Calculated properties

Within GGA-PBE, trigonal Al2PSb in P3m1 (keeping the Al2AsSb lattice) is found to have a lowest optical phonon at the zone centre (negative if imaginary) of 73.08 cm⁻¹.
Within MACE-MPA-0+D3(BJ) (machine-learned potential), Y2TaNbO8 in P2 is found to have a lowest optical phonon at the zone centre (negative if imaginary) of 122.0 cm⁻¹.